Calculated properties

pristine m-HfO2(001), ordered monolayer of the carboxylic acid C7H5F9O2 (R-COOH → RCOO* + H*, R = 1H,1H,2H,2H-perfluorohexyl, H* on a surface anion), coverage 1.9 molecules nm⁻², 1 per surface cell by r²SCAN+rVV10 on rev-vdW-DF2 geometries (remark: this kind of calculation missed its lab check; such changes were mostly too negative; the surface may rebuild to a lower form; includes a rearrangement of the surface) -> work function change upon coating (vacuum level shift, no band bending) -0.23 eV
RuO2 (P42/mnm), rutile-type structure, in tension along [100], other stresses relaxed by r2SCAN (remark: run without spin, though a magnetic state lies lower at the highest stress) -> volumetric strain at a tensile strain of 15% 1.1 %
non-crystalline In-Zn oxide of metal composition In:Zn = 1:3, O atom (neighbours Zn at 1.94 Å (which has 4 O), Zn at 1.96 Å (4 O), Zn at 2.01 Å (4 O), Zn at 2.01 Å (3 O); 2.4 Å from the defect) at an O vacancy (charge 0; the missing O was bonded to 2 In and 1 Zn; nearest metals Zn at 1.2 Å, In at 1.9 Å, In at 2.1 Å, Zn at 3.2 Å and Zn at 3.4 Å), broadening of 1 eV, energy axis shifted so the ZnO peak matches experiment by r²SCAN with half a core hole (remark: such values missed their lab check; a learned potential made the glass) -> O K-edge XANES onset energy at σ = 0.25 Mb 532.18 eV, O K-edge XAS centroid (528–548 eV) 538.96 eV, E_peak (O K-edge XAS, peak 1 of 4) 534.8 eV, energy of the 2nd of 4 peaks in the O K-edge XANES 537.4 eV, oxygen K-edge NEXAFS peak position (3rd peak out of 4) 543.2 eV, O K-edge NEXAFS peak position (4th of 4) 546.1 eV
(111)-oriented TiN with one NH on every N site of the next growth layer, Al atom (bonded to 3 C, and to N of the surface) of intact adsorbed AlMe3, surface coverage 1.08 nm⁻² by r²SCAN on r²SCAN+rVV10 geometries (remark: an idealized termination; the hole is probably overscreened in this small cell) -> final-state Bader charge of Al, including the core-hole charge 2.37 e, change in adsorbate Bader electron population from the ground state to the core-hole state (overestimates electron transfer) 0.37
wurtzite ZnO (P63mc), Cu on Zn's site next to Ga on Zn's site, charge +1, spin 1/2, about C1 symmetry, nucleus: Cu with 4 O at 1.91 to 2.20 Å, part of the defect and with the most spin by PBEsol on HSE06 geometries -> local spin population from Voronoi analysis 0.581 electrons
cubic cadmium(II) telluride, sodium–hydrogen complex (Na_{Cd}–H_{i}), 0 charge state, C_3v configuration by r2SCAN -> H-Te bond distance at the defect in the 64-site cell with one k-point 1.663 angstrom, mean Na–Te distance over 3 neighbors of the defect Na atom in a 64-site cell with one k-point 2.996 angstrom, total magnetic moment (spin contribution) 0 μB
single Fe adatom on Si(100)-(2×1):H (1 H per Si dimer atom), with any surface reaction taken into account by rev-vdW-DF2 (remark: the same calculation in r2SCAN+rVV10 missed its lab check; an atom lies within the surface; it reacts with the surface, and a lower structure may well be missing) -> adsorption energy relative to the isolated gas-phase atom (positive = exothermic) 3.35 eV
bare Ta(110), O atom (in C5O5W; bonded to C; one of 2 alike) of reacted W(CO)6 (split into C5O5W (on Ta) and CO (on Ta)), coverage 0.81 per nm² by r²SCAN on r²SCAN+rVV10 geometries (remark: other products may be lower; a charge-transfer final state, so the main line may lie higher) -> final-state Bader charge of O, including the core-hole charge -0.72 e, change in adsorbate Bader electron population from the ground state to the core-hole state (overestimates electron transfer) 0.87
Ge on Si's site near the interface of pseudomorphic Si0.75Ge0.25 on Si(001), d = 0.7 Å into Si from interface 1, 4 bonded Si neighbours by HISS (remark: one site in one model; shallow levels aren't counted) -> defect charge q stable over the whole Si0.75Ge0.25 bandgap 0.00 e
non-crystalline In-Zn oxide of metal composition In:Zn = 5:1, In atom (bonded to 5 O; 3.31 Å from the defect) at an O vacancy holding one H (charge +1; as H on metal; the missing O was bonded to 2 In and 1 Zn; nearest metals Zn at 1.9 Å, In at 2.2 Å, In at 2.5 Å, Zn at 3.2 Å and In at 3.2 Å) by r2SCAN (remark: such values missed their lab check, which had only other elements; a learned potential made the glass; the sign means little, as η is near 1) -> nuclear quadrupole interaction constant C_Q(¹¹⁵In) 170 MHz, electric field gradient asymmetry parameter 0.93
rutile (titanium(IV) oxide), substitutional ruthenium on the titanium site, net spin moment: 1 μB for charge +3, 2 μB for charge +2 by r2SCAN (remark: depends on the cell's size; the host also self-traps holes; from an extrapolated curve; such barriers missed their lab check, and real ones can be far lower) -> classical thermal barrier for hole capture from the 1D configuration-coordinate model, starting charge state +2 0.10 eV, Marcus activation energy for hole capture by the defect in charge state +2 0.10 eV
Mo(110) (clean), band of the Mo-O stretch of O bonded to C and three Mo (mixed with the skeletal bend at Mo bonded to 10 Mo and O; the lower in wavenumber of 2 such; one mode per cell) at the reacting site before the step OMe* + H* → MeOH (earlier: MeOH dissociates at a bond to H), supercell cross-section 1.1 nm² by PBEsol -> mean bond length ⟨r⟩ of the stretching bonds 2.209 angstrom
indium gallium zinc oxide (P2/m, monoclinic), hafnium–oxygen complex (Hf_{In}–O_{i}), ordered-cation cell, In site, coordination number 6 (O), d_avg = 2.19 Å, M = 1 μB (q = +2), M = 0 μB (q = +1) by HSE06 -> double donor level (+2/+1) above Ev 0.53 eV, double donor level (+2/+1) below Ec 2.49 eV
amorphous In-Ga oxide (In:Ga = 1:2), O atom (bonded to 2 In and 2 Ga; 3.29 Å from the defect) at interstitial H (charge -1; as a hydroxyl; nearest metals Ga at 2.4 Å, In at 2.6 Å, Ga at 2.7 Å, Ga at 2.8 Å and Ga at 3.1 Å) by HSE06 on r²SCAN geometries (remark: such values missed their lab check; a learned potential made the glass; metals trap two of the electrons, and in HSE06 such forms are almost never as stable as charge +1; includes a lasting rearrangement of the glass) -> ¹⁷O quadrupole coupling C_Q (eQV_zz/h) -3.52 MHz
unmodified aluminum (111), ordered monolayer of the alkyne C14H26 (R-C≡CH → RCC* + ½ H2, R = dodecyl), coverage 4.84 molecules nm⁻², 1 per surface cell by rev-vdW-DF2 (remark: not checked against measurements; a thicker slab binds a little more weakly) -> SAM formation energy per molecule vs the unfunctionalized surface and gas-phase precursor (negative if exothermic) -1.41 eV, reaction energy per unit area relative to the uncoated surface and gas-phase molecules (negative = favorable) -6.8 eV/nm²
the aqueous cleavage of the Si-N bond of Si(NH2)(OH)2-NH2 (a cluster model of silicon nitride) by HF with HCl, 3 further explicit waters, etchant at 1 mol/L, its parts already together, associative path by r²SCAN-D4/SMD//B3LYP-D4 (remark: this method missed its lab check; the change with temperature is unreliable; ωB97M-V's Si-N barriers are far below those from measured etch rates) -> log₁₀(k_TST/s⁻¹) per bond (80 °C, [preassociated etchant] = 1 M) 7.1